Computed values

crystal	symmetry	system	functional	remark	result
YHfCoAs2	No. 186	-	PET-OMat-S+D3(BJ) (machine-learned potential)	without LO-TO splitting	maximum zone-center phonon frequency (no LO-TO splitting) 272 cm-1
BaCoGa4	Pmma	Ni substituting for Co, 1 in 4	PBEsol	-	energy of substitution -0.27 eV
(311)-oriented platinum digermanide surface	No. 225	9.0 Å thick film	PBEsol	-	work function φ 4.75 eV
(10-11)-oriented HfV6Sn6 surface	No. 191	4.1 Å thick film	r2SCAN	-	surface energy σ 1.37 J/m^2
Y2AuZn5	No. 11	Y_Au⁰ defect, pure-element reservoirs, 32-atom supercell	BLYP	doubtful: it includes the strain energy of another functional's geometry	defect formation energy 3.02 eV
CaPdIn5	No. 123	Sn_In defect (11-fold site), 1-in-20 replacement	r2SCAN+SOC	doubtful: it includes the strain energy of another functional's geometry	energy of substitution 0.29 eV
CrNi5Zn4	No. 123	-	PBEsol	without LO-TO splitting	maximum zone-center phonon frequency (no LO-TO splitting) 293 cm-1
Hf2TlC MAX phase	-	Ag_Tl defect, 1-in-8 replacement	PBEsol	-	energy of substitution 1.00 eV